low-density amorphous InGaZnO4 (4.75 g/cm³), O atom (bonded to 2 Ga and 1 Zn; 3.25 Å from the defect) at an O vacancy (charge 0; the missing O was bonded to 1 In and 2 Ga; nearest metals In at 1.6 Å, Ga at 1.6 Å, Ga at 2.5 Å, Ga at 3.3 Å and Ga at 3.6 Å) by HSE06 on r²SCAN geometries (remark: such values missed their lab check; a learned potential made the glass; includes a lasting rearrangement of the glass) -> ¹⁷O NMR quadrupolar coupling parameter C_Q 4.89 MHz